Computed values

With r²SCAN+rVV10, we obtain for Mg2RhBi2 (space group I41/amd) an imaginary dielectric function ε2 (interband only) at 3 eV of 10 and an imaginary dielectric function ε2 (interband only) at 5 eV of 7.3.
With r²SCAN, we obtain for Ni2PtSb6 (space group P-31m) an imaginary dielectric function ε2 (interband only) at 0.5 eV of 25, an imaginary dielectric function ε2 (interband only) at 0.75 eV of 31, an imaginary dielectric function ε2 (interband only) at 1 eV of 38, an imaginary dielectric function ε2 (interband only) at 1.25 eV of 35, an imaginary dielectric function ε2 (interband only) at 1.5 eV of 46 and an imaginary dielectric function ε2 (interband only) at 2 eV of 44.
With r²SCAN, we obtain for Ba2Ga6IrRh (space group C2/m) an imaginary dielectric function ε2 (interband only) at 3 eV of 14 and an imaginary dielectric function ε2 (interband only) at 5 eV of 6.4.
Calculations on NbB (niobium monoboride) (space group Pnma) with r²SCAN yield an imaginary dielectric function ε2 (interband only) at 3 eV of 16 and an imaginary dielectric function ε2 (interband only) at 5 eV of 13.
With r²SCAN, we obtain for Ag3In9Sr (space group C2/m) an imaginary dielectric function ε2 (interband only) at 3 eV of 7.8 and an imaginary dielectric function ε2 (interband only) at 5 eV of 2.0.
Calculations on Ba2CoNPd (space group P4/mmm) with r²SCAN yield an imaginary dielectric function ε2 (interband only) at 0.5 eV of 17, an imaginary dielectric function ε2 (interband only) at 0.75 eV of 12, an imaginary dielectric function ε2 (interband only) at 1 eV of 12, an imaginary dielectric function ε2 (interband only) at 1.25 eV of 11, an imaginary dielectric function ε2 (interband only) at 1.5 eV of 12 and an imaginary dielectric function ε2 (interband only) at 2 eV of 17.
With r²SCAN, we obtain for Ir3In2Sn2 (space group C2/m) an imaginary dielectric function ε2 (interband only) at 3 eV of 11 and an imaginary dielectric function ε2 (interband only) at 5 eV of 9.7.
Calculations on Cu4PdS4 (space group I-42m) with r²SCAN yield an imaginary dielectric function ε2 (interband only) at 3 eV of 4.3 and an imaginary dielectric function ε2 (interband only) at 5 eV of 4.9.